corundum (Al2O3), Ca_Al–Cu_i, charge +2, spin 1, about C1 symmetry, nucleus: O with 1 Cu at 1.92 Å and 4 Al at 1.95 to 2.11 Å, 1.92 Å from the atom with the most spin by DD-PBE0 on HSE06 geometries -> ¹⁷O A_iso -20.2 MHz, uniaxial hyperfine constant b of the oxygen-17 nucleus (A∥ = a + 2b) -15.0 MHz, ¹⁷O NQCC -3.62 MHz, spin-up minus spin-down electron count in the atom's Voronoi cell 0.157 electrons